First-principles data

Calculations on the (10-11) surface of Gd2Os3Al (P63/mmc) with r2SCAN yield a surface energy per unit area of 1.79 J m⁻².
With r2SCAN, we obtain for a (321) slab of MnGa₄ (Im3̄m, no. 229) a surface energy per unit area of 1.15 J m⁻².
Calculations on a (310) slab of YPd₃Se₄ (Pm3̄n, no. 223) with r2SCAN yield a surface energy per unit area of 0.66 J m⁻².
Calculations on a (110) slab of Cu₂MnSiS₄ (I4̄, no. 82) with r2SCAN (remark: may be polar) yield a surface energy per unit area of 0.66 J m⁻².
With r²SCAN+rVV10, we obtain for a (101̄0) slab of CaCu5-type SrCu₅ a surface energy per unit area of 1.28 J m⁻².
With r²SCAN+rVV10, we obtain for a (112̄0) slab of Hf₂Sn (P6₃/mmc, no. 194) a surface energy per unit area of 1.61 J m⁻².
With r2SCAN, we obtain for a (113̄) slab of Ca₂ScRuO₆ (P2₁/c, no. 14) a surface energy per unit area of 1.43 J m⁻².
Calculations on the (001) surface of GaSb (I4/mmm) with r2SCAN yield a surface energy per unit area of 0.21 J m⁻².
With r²SCAN+rVV10, we obtain for the (011) surface of Si2(CN2)N2 (Aea2) (remark: may be polar) a surface energy per unit area of 1.94 J m⁻².
With r2SCAN, we obtain for the (301) surface of Fe4Pd5 (I4/mmm) a surface energy per unit area of 1.62 J m⁻².
Calculations on a (110) slab of mercury indium sulfide thiospinel with r²SCAN+rVV10 (remark: may be polar) yield a surface energy per unit area of 0.63 J m⁻².
With r²SCAN+rVV10, we obtain for a (010) slab of Hf₃AlN (Cmcm, no. 63) a surface energy per unit area of 2.47 J m⁻².
With r²SCAN+rVV10, we obtain for the (0001) surface of 1T-PtS2 (P-3m1) a surface energy per unit area of 0.20 J m⁻².
With r2SCAN, we obtain for a (211) slab of Os₃Si₇ (Im3̄m, no. 229) a surface energy per unit area of 1.59 J m⁻².
With r²SCAN+D4, we obtain for a (0001) slab of As₁₀Se₃ (R3̄m, no. 166) a surface energy per unit area of 0.16 J m⁻².
Calculations on the (11-20) surface of Zn4Se3S (R3m) with r2SCAN yield a surface energy per unit area of 0.43 J m⁻².